First-principles data

formula & case & theory & remark & result \\
\hline
a-In-Ga-O (cation ratio In:Ga = 1:2) & H atom (neighbours Ga at 1.54 Å (which has 3 O), Ga at 1.94 Å (5 O); nearest O at 2.34 and 2.57 Å) at an O vacancy holding one H (charge 0; as H on metal; the missing O was bonded to 1 In and 2 Ga; nearest metals Ga at 1.7 Å, Ga at 1.9 Å, Ga at 3.0 Å, Ga at 3.2 Å and In at 3.3 Å) & DFT (r2SCAN) & a learned potential made the glass; it may ionize in a larger cell; this form is never the stable one in HSE06 & net s spin on the atom (in its PAW sphere) 0.001 electrons \\
a-InGaZnO (In:Ga:Zn = 10:1:1) & In atom (neighbours O at 2.11, 2.12, 2.13, 2.21 and 2.21 Å; nearest metal In at 3.21 Å; 4.72 Å from the defect) at an O vacancy holding one H (charge 0; as H on metal; the missing O was bonded to 4 In; nearest metals In at 1.9 Å, In at 2.0 Å, In at 2.5 Å, In at 2.9 Å and In at 4.1 Å) & HSE06 on r2SCAN geometries & a learned potential made the glass; it may ionize in a larger cell; this form is never the stable one in HSE06 & net s spin on the atom (in its PAW sphere) 0.002 electrons; net p spin on the atom (in its PAW sphere) 0.001 electrons; net d spin on the atom (in its PAW sphere) 0.001 electrons \\
a-Ga-Zn-O (cation ratio Ga:Zn = 2:1) & H atom (neighbours Ga at 1.62 Å (which has 3 O), Ga at 1.75 Å (4 O); nearest O at 2.53 and 2.58 Å) at an O vacancy with one H 3.6 Å away (charge 0; as H on metal; the missing O was bonded to 2 Ga and 1 Zn; the metals nearest to the vacant site are Ga at 1.6 Å, Ga at 1.8 Å, Zn at 2.1 Å, Ga at 3.2 Å and Ga at 3.3 Å) & HSE06 on r2SCAN geometries & a learned potential made the glass; this form is never the stable one in HSE06 & net s spin on the atom (in its PAW sphere) 0.000 electrons \\
amorphous Ga-Zn oxide (Ga:Zn = 1:5) & Zn atom (neighbours O at 1.89, 1.96 and 2.09 Å; H at 1.69 Å; nearest metal Zn at 2.71 Å; 1.69 Å from the defect) at an O vacancy holding one H (charge 0; as H on metal; the missing O was bonded to 1 Ga and 2 Zn; nearest metals Ga at 1.8 Å, Zn at 1.9 Å, Zn at 1.9 Å, Zn at 3.2 Å and Zn at 3.3 Å) & HSE06 on r2SCAN geometries & a learned potential made the glass; it may ionize in a larger cell; this form is never the stable one in HSE06 & net s spin on the atom (in its PAW sphere) 0.002 electrons; net p spin on the atom (in its PAW sphere) 0.007 electrons; net d spin on the atom (in its PAW sphere) 0.008 electrons \\
amorphous In-Ga oxide (In:Ga = 1:1) & In atom (neighbours O at 2.11, 2.14, 2.19, 2.24, 2.27 and 2.40 Å; nearest metal Ga at 2.93 Å; 4.45 Å from the defect) at an O vacancy holding one H (charge 0; as H on metal; the missing O was bonded to 1 In and 2 Ga; nearest metals In at 2.1 Å, Ga at 2.1 Å, Ga at 2.2 Å, Ga at 3.1 Å and In at 3.4 Å) & HSE06 on r2SCAN geometries & a learned potential made the glass; this form is never the stable one in HSE06 & net s spin on the atom (in its PAW sphere) 0.002 electrons; net p spin on the atom (in its PAW sphere) 0.001 electrons; net d spin on the atom (in its PAW sphere) 0.000 electrons \\
a-Ga-Zn-O (cation ratio Ga:Zn = 1:1) & H atom (neighbours Zn at 1.58 Å (which has 3 O), Ga at 1.79 Å (4 O); nearest O at 2.34 and 2.59 Å) at an O vacancy holding one H (charge 0; as H on metal; the missing O was bonded to 1 Ga and 3 Zn; nearest metals Zn at 1.8 Å, Ga at 1.9 Å, Zn at 1.9 Å, Zn at 2.0 Å and Zn at 3.7 Å) & HSE06 on r2SCAN geometries & a learned potential made the glass; it may ionize in a larger cell; this form is never the stable one in HSE06 & net s spin on the atom (in its PAW sphere) 0.022 electrons \\
amorphous In-Ga oxide (In:Ga = 3:1) & O atom (neighbours Ga at 1.87 Å (which has 5 O), In at 2.23 Å (6 O), In at 2.27 Å (6 O), In at 2.53 Å (4 O); 2.65 Å from the defect) at an O vacancy holding one H (charge 0; as H on metal; the missing O was bonded to 2 In and 1 Ga; nearest metals In at 2.0 Å, Ga at 2.2 Å, Ga at 2.9 Å, In at 3.3 Å and In at 3.6 Å) & LAK on r2SCAN geometries & a learned potential made the glass; it may ionize in a larger cell; this form is never the stable one in HSE06 & net s spin on the atom (in its PAW sphere) 0.009 electrons; net p spin on the atom (in its PAW sphere) 0.049 electrons \\
a-InGaZnO (In:Ga:Zn = 1:2:1) & H atom (neighbours Ga at 1.58 Å (which has 3 O); nearest O at 2.45 and 2.64 Å) at an O vacancy with one H 2.0 Å away (charge 0; as H on metal; the missing O was bonded to 2 Ga and 1 Zn; the metals nearest to the vacant site are Ga at 1.6 Å, Zn at 2.1 Å, Ga at 2.3 Å, Ga at 3.1 Å and Zn at 3.1 Å) & DFT (r2SCAN) & a learned potential made the glass; this form is never the stable one in HSE06 & net s spin on the atom (in its PAW sphere) 0.010 electrons \\
a-InGaZnO (In:Ga:Zn = 5:1:6) & In atom (neighbours O at 2.03, 2.16, 2.17, 2.18, 2.25 and 2.36 Å; nearest metal In at 3.15 Å; 5.31 Å from the defect) at an O vacancy with one H 4.0 Å away (charge 0; as H on metal; the missing O was bonded to 4 Zn; the metals nearest to the vacant site are Zn at 1.7 Å, Zn at 1.9 Å, Zn at 2.0 Å, In at 2.5 Å and Zn at 3.2 Å) & DFT (r2SCAN) & a learned potential made the glass; it may ionize in a larger cell; this form is never the stable one in HSE06 & net s spin on the atom (in its PAW sphere) 0.003 electrons; net p spin on the atom (in its PAW sphere) 0.002 electrons; net d spin on the atom (in its PAW sphere) 0.001 electrons \\
low-density a-InGaZnO$_4$ (ρ = 5.24 g/cm³) & O atom (neighbours Ga at 1.83 Å (which has 5 O), Zn at 1.92 Å (4 O), In at 2.08 Å (3 O); 4.94 Å from the defect) at an O vacancy holding one H (charge 0; as H on metal; the missing O was bonded to 2 Ga and 1 Zn; nearest metals Zn at 1.8 Å, Ga at 2.0 Å, Ga at 2.8 Å, Ga at 3.7 Å and Ga at 4.0 Å) & LAK on r2SCAN geometries & a learned potential made the glass; this form is never the stable one in HSE06 & net s spin on the atom (in its PAW sphere) 0.008 electrons; net p spin on the atom (in its PAW sphere) 0.067 electrons \\
a-Ga-Zn-O (cation ratio Ga:Zn = 1:2) & H atom (neighbours Ga at 1.58 Å (which has 3 O); nearest O at 2.70 and 2.71 Å) at an O vacancy holding one H (charge 0; as H on metal; the missing O was bonded to 2 Ga and 1 Zn; nearest metals Ga at 1.7 Å, Ga at 2.0 Å, Zn at 2.1 Å, Zn at 2.5 Å and Zn at 3.4 Å) & LAK on r2SCAN geometries & a learned potential made the glass; this form is never the stable one in HSE06 & net s spin on the atom (in its PAW sphere) 0.018 electrons \\
a-InGaZnO (In:Ga:Zn = 1:1:4) & In atom (neighbours O at 2.03 and 2.05 Å; H at 2.30 Å; nearest metal Zn at 3.17 Å; 2.3 Å from the defect) with the most spin in its sphere at an O vacancy holding one H (charge 0; as H on metal; the missing O was bonded to 1 In and 2 Zn; nearest metals Zn at 1.8 Å, Zn at 1.9 Å, In at 2.5 Å, Zn at 2.8 Å and In at 3.0 Å) & HSE06 on r2SCAN geometries & a learned potential made the glass; this form is never the stable one in HSE06 & net s spin on the atom (in its PAW sphere) 0.217 electrons; net p spin on the atom (in its PAW sphere) 0.090 electrons; net d spin on the atom (in its PAW sphere) 0.003 electrons \\
amorphous In-Ga-Zn oxide (In:Ga:Zn = 1:3:2) & H atom (neighbours In at 1.73 Å (which has 5 O), In at 2.03 Å (5 O), Ga at 2.16 Å (5 O); nearest O at 2.41 and 2.46 Å) at an O vacancy with one H 4.2 Å away (charge 0; as H on metal; the missing O was bonded to 2 In and 1 Ga; the metals nearest to the vacant site are Ga at 1.9 Å, Zn at 1.9 Å, Zn at 2.3 Å, In at 3.1 Å and Ga at 3.8 Å) & HSE06 on r2SCAN geometries & a learned potential made the glass; this form is never the stable one in HSE06 & net s spin on the atom (in its PAW sphere) 0.001 electrons \\
a-InGaZnO (In:Ga:Zn = 2:1:1) & In atom (neighbours O at 2.12, 2.15, 2.16, 2.17, 2.32 and 2.43 Å; nearest metal Ga at 3.02 Å; 4.3 Å from the defect) at an O vacancy holding one H (charge 0; as H on metal; the missing O was bonded to 3 In and 1 Zn; nearest metals In at 2.0 Å, In at 2.1 Å, In at 2.4 Å, Zn at 2.5 Å and Zn at 3.5 Å) & LAK on r2SCAN geometries & a learned potential made the glass; it may ionize in a larger cell; this form is never the stable one in HSE06 & net s spin on the atom (in its PAW sphere) 0.003 electrons; net p spin on the atom (in its PAW sphere) -0.001 electrons; net d spin on the atom (in its PAW sphere) 0.000 electrons \\
a-InGaZnO (In:Ga:Zn = 2:3:1) & In atom (neighbours O at 2.06, 2.13, 2.14, 2.19, 2.26 and 2.53 Å; nearest metal Ga at 3.07 Å; 4.97 Å from the defect) at an O vacancy with one H 4.0 Å away (charge 0; as H on metal; the missing O was bonded to 2 In and 2 Ga; the metals nearest to the vacant site are In at 1.7 Å, Zn at 1.8 Å, Ga at 2.2 Å, Ga at 3.2 Å and Ga at 3.6 Å) & LAK on r2SCAN geometries & a learned potential made the glass; it may ionize in a larger cell; this form is never the stable one in HSE06 & net s spin on the atom (in its PAW sphere) 0.003 electrons; net p spin on the atom (in its PAW sphere) 0.001 electrons; net d spin on the atom (in its PAW sphere) 0.000 electrons \\
a-InGaZnO (In:Ga:Zn = 1:3:6) & O atom (neighbours Ga at 1.82 Å (which has 3 O), Zn at 2.06 Å (5 O), In at 2.10 Å (5 O); 3.1 Å from the defect) at an O vacancy holding one H (charge 0; as H on metal; the missing O was bonded to 1 In, 2 Ga and 1 Zn; nearest metals Zn at 1.7 Å, Ga at 1.9 Å, Ga at 2.3 Å, In at 2.7 Å and Ga at 3.2 Å) & HSE06 on r2SCAN geometries & a learned potential made the glass; it may ionize in a larger cell; this form is never the stable one in HSE06 & net s spin on the atom (in its PAW sphere) 0.008 electrons; net p spin on the atom (in its PAW sphere) 0.046 electrons \\